[r²SCAN] zinc blende Al0.67Sc0.33N with Be on 2.08% of the cation sites and O on 2.08% of the anion sites, stress-free, one quasi-random Al31Sc16BeN47O cell (remark: not checked against measurements): relative energy (wurtzite phase = 0) = 103.6 meV per formula unit